{"compound": "rutile SnO₂", "system": "complex of aluminum substituting for tin and aluminum substituting for tin, charge -1, spin 1/2, about Cs symmetry, nucleus: Sn with 6 O at 2.04 to 2.21 Å, 2.21 Å from the atom with the most spin", "method": "DD-PBE0 on HSE06 geometries", "remark": "the isotropic part lacks core polarization", "isotropic ¹¹⁹Sn hyperfine coupling constant A_iso [MHz]": 138, "¹¹⁹Sn dipolar hyperfine coupling T (A∥ = a_iso + 2T) [MHz]": 7.70}